Within AM05, Pt [Fm-3m] (uniaxial strain ε = +3% along [111]) is found to have a N(E) within ~0.2 eV of E_F of 1.742 states/eV per atom, an average Fermi velocity of 4.335 10⁵ m/s, an orientationally averaged unscreened plasma frequency of 8.935 eV, a Drude plasma frequency for light polarized in the basal plane of 9.208 eV, an ω_p ∥ c of 8.361 eV and a ρ_0λ averaged over transport directions of 3.545 10⁻¹⁶ Ω m². Experimentally, unstrained Pt (Fm-3m) has a plasma energy of 5.1 eV.
SnNbS2Se2 [P-6m2] (under 1 GPa) was studied in DFT-LDA, where its N(E) within ~0.2 eV of E_F equals 0.566 states/eV per atom.
YInO2 [P63/mmc] (keeping the InBiO2 lattice) was studied in v2-sregTM, where its N(E) within ~0.2 eV of E_F equals 0.188 states/eV per atom.
Within r2SCAN+D3(BJ)-ATM, VTa5 [P4/mmm] (uniaxial strain ε = +1.5% along [110]) is found to have a N(E) within ~0.2 eV of E_F of 1.395 states/eV per atom, an energy relative to the unstrained structure of 1.766 meV/atom and an axial stress under uniaxial loading (tensile positive) of 2.136 GPa.
Within r2SCAN+SOC, Pt3Rh [P4/mmm] is found to have a N(E) within ~0.2 eV of E_F of 1.694 states/eV per atom.
SnInSb2 [Cmmm] (keeping the AuSnSb2 lattice) was studied in HISS, where its N(E) within ~0.2 eV of E_F equals 0.418 states/eV per atom.
TiSe2 [R-3m] was studied in MN12-L, where its N(E) within ~0.2 eV of E_F equals 0.607 states/eV per atom and its average Fermi velocity equals 12.30 10⁵ m/s.
Within DFT-LDA, Cu2PS4 [I-42m] (+2.4% equibiaxial strain in (001)) is found to have a N(E) within ~0.2 eV of E_F of 0.840 states/eV per atom.
Within DFT (PBEsol), La6As3P [Cm] (uniaxial strain ε = +1.5% along [100]) is found to have a N(E) within ~0.2 eV of E_F of 0.899 states/eV per atom, an energy relative to the unstrained structure of 0.966 meV/atom and an axial stress under uniaxial loading (tensile positive) of 0.587 GPa.
Within optB88-vdW, InZnAg2 [I-4m2] is found to have a N(E) within ~0.2 eV of E_F of 0.331 states/eV per atom and an average Fermi velocity of 9.466 10⁵ m/s.
Within DFT (PBEsol), LaPtGe2Sn [I4mm] is found to have a N(E) within ~0.2 eV of E_F of 0.284 states/eV per atom.
NiTa [P4/nmm] was studied in HISS, where its N(E) within ~0.2 eV of E_F equals 0.375 states/eV per atom, its average Fermi velocity equals 5.517 10⁵ m/s, its polycrystalline shear modulus in the Voigt-Reuss-Hill approximation equals 107.5 GPa, its modulus of elasticity (Hill average) equals 281.1 GPa, its elastic tensor component C11 equals 347.0 GPa and its elastic tensor component C12 equals 199.6 GPa.